wurtzite BeO (space group P6_3mc, #186), interstitial fluorine (F_{i}) diffusion, path: the lowest for long-range travel within one plane, charge -1; DFT (r2SCAN) (remark: not checked against measurements); E_mig: 0.53 eV
Nb2N (space group P-31m, #162), vacancy-mediated copper diffusion, on the Nb sublattice, in a pair with one Nb vacancy; HSE06 on r2SCAN geometries (remark: not checked against measurements; a hybrid on so coarse a k-mesh is unreliable in a metal; activation energies built on it missed their lab check); migration energy in the (001) plane: 2.93 eV; peak energy of the highest impurity–vacancy exchange step, measured from the most strongly bound impurity–vacancy pair: 2.93 eV